First-principles data

α-quartz SiO2 in P3221, C on O's site next to N on O's site, charge 0, spin 1/2, about C1 symmetry, nucleus: O with 2 Si at 1.61 to 1.62 Å, 2.75 Å from the atom with the most spin / hybrid DFT (HSE06) / principal component of A(¹⁷O) with the smallest absolute value: -1.74 MHz / intermediate-magnitude principal value of the ¹⁷O hyperfine tensor: -1.83 MHz / ¹⁷O HFC principal value Aii (greatest in magnitude): -12.0 MHz / core correction A1c to the ¹⁷O Fermi-contact hyperfine coupling: 2.52 MHz